Formula & Case & Functional & Remark & Shortest intracluster W–W distance [angstrom] & Shortest bond length to surface Si [angstrom] & net Bader charge of the cluster [e] & sum of the Hirshfeld spin moments of the cluster atoms [μ_B] & Cluster–support adhesion energy, E$_{adh}$ (gas-phase cluster fixed in the adsorbed geometry as reference, positive for binding) [eV] \\
\hline
supported 5-atom W cluster on adsorbate-free C54-TiSi$_2$(001) & most stable flat-lying geometry & r2SCAN+rVV10 & the thin slab distorts; the surface is metastable, as it has a lower form & 2.49 & 2.39 & -0.71 & 0.9 & 18.06 \\